compound  space group  system  lab value  method  remark  magnetization M [Bohr magnetons per atom]
Ca2CoPt3  C2/m  -  -  HSE06 hybrid DFT  -  0.00
SrCo3Ga2  P6/mmm  -  -  AM05  doubtful  0.26
MgMn2Zn4O7  R3m  on the lattice of MgCd2Zn4O7  -  GGA-PBEsol  -  0.71
TaV2S6  R-3  -  -  HSE06 hybrid DFT  -  0.33
PtCoNi2Si2  P4mm  on the lattice of PtPdNi2Si2  -  HSE06 hybrid DFT  -  0.18
Ba2FeO3  Immm  -  -  GGA-PBEsol  -  0.44
Ag2CoSiO4  I-42m  -  -  LDA+U+SOC  -  0.37
BaFeZnF6  P312  -  -  r2SCAN meta-GGA  -  0.44
CuAl2-type iron digermanide  -  at 9 GPa  -  GGA-PBEsol  -  0.32
ZrMnZn4  F-43m  -  -  r2SCAN+rVV10  -  0.20
Ca2MnN2  C2/m  -  -  GGA-PBEsol  not the ground state  0.20
FePtNi  I4mm  -  -  DFT-LDA  -  1.20
NbCo2Pt  Fm-3m  -  -  HSE06 hybrid DFT  -  0.95
FeSi-type manganese silicide  -  -  saturation moment per atom = 0.2 μB (magnetization measurement)  PBEsol+SOC  -  0.49
HfMnCoRh  F-43m  -  -  mBEEF  -  1.30
ErMnIr4  F-43m  on the lattice of ErMnCo4  -  BLYP+U  -  0.78